Computed values

CsTlF3 (Fm-3m) by r²SCAN → elastic tensor component C11 71.1 GPa, elastic tensor component C12 18.7 GPa, elastic tensor component C44 6.8 GPa
C6H6N4S2 (P21/c) by r2SCAN+rVV10 → elastic tensor component C46 1.9 GPa